- Ag$_5$H$_2$F$_{12}$ (No. 14): r2SCAN largest atomic magnetic moment 0.49 μ_B, μ$_{0M}$ 0.00 T, energy advantage of parallel spin alignment over the best alternative arrangement -54 meV per magnetic atom
- orthorhombic MnP (No. 62): r2SCAN mass per unit volume 5.78 g cm⁻³, E$_{compound}$ − E$_{competing}$ phases -44 meV atom⁻¹, E$_{coh}$ per atom 3.87 eV atom⁻¹, density of states at the Fermi level 0.47 per eV per atom; vs experiment: density 5.71 g/cm³
- Cr$_3$Fe$_3$Si$_2$P (No. 189), j: 0.6, double counting: fixed, bands: r2scan, kelvin: 600: r2SCAN+DMFT at 600 K with J = 0.6 eV and a fixed double counting, paramagnetic energy gap from paramagnetic DMFT 0.0 eV, maximum persistent local magnetic moment along one axis in the paramagnetic state (DMFT) 1.13 μ_B, largest single-axis instantaneous local moment from dynamical mean-field theory 2.18 μ_B
- strontium gehlenite (Sr$_2$Al$_2$SiO$_7$), (201) face: r2SCAN ionisation energy 6.02 eV
- CeCoInCl$_6$ (No. 34): r2SCAN+U mass per unit volume 3.41 g cm⁻³
- CuFe$_2$S$_4$ (No. 160): r2SCAN E$_{form}$ -0.44 eV atom⁻¹
- Co$_2$Mn$_3$O$_8$ (No. 31): r2SCAN+U mass per unit volume 5.18 g cm⁻³, E$_{compound}$ − E$_{competing}$ phases -9 meV atom⁻¹; vs experiment: density 5.13 g/cm³ (orthorhombic)
- NbBe12 (I4/mmm): r2SCAN modulus of elasticity in shear 148 GPa, Young's modulus E 327 GPa; vs experiment: shear modulus 85.8 GPa (D2b, highly anisotropic compound), Young's modulus 220 GPa (tetragonal, polycrystal)
- Li$_2$Mg$_2$Ni$_2$IrO$_8$ (No. 35): r2SCAN+U largest atomic magnetic moment 1.60 μ_B, μ$_{0M}$ 0.00 T, energy advantage of parallel spin alignment over the best alternative arrangement -88 meV per magnetic atom
- CsGeI3 (P212121), (010) surface: r2SCAN surface energy per unit area 0.09 J/m2
- SnTeS$_4$ (No. 10): derived from the RPA on formation and cohesion (on r2SCAN's orbitals) RPA formation energy per S atom -0.27 eV
- La$_3$Sc$_2$AlO$_9$ (No. 15): SCAN magnetic moment 0.00 μ_B/atom
- Sr$_3$LaMo$_3$O$_{12}$ (No. 2): r2SCAN+U E$_{form}$ -2.78 eV atom⁻¹
- Bi2ZrO5 (R-3m): r2SCAN+rVV10 calculated bandgap energy 1.71 eV
- Ni$_2$GaAlS$_5$ (No. 160): r2SCAN+rVV10 E$_{form}$ -0.75 eV atom⁻¹
- VWO5 (P4/n): r2SCAN+U+rVV10 cell volume per atom 12.9 Å3/atom